DFT results

monoclinic Ca2Sn4Se3S3 [No. 10], superlattice period 1 + 1
functional: PBEsol
remark: doubtful: the gap is so narrow that the bands may be inverted
m_e*: 0.16 m_0

LaGaSe2 [Pmn21]
functional: LDA+SOC
remark: doubtful
m_e*: 0.59 m_0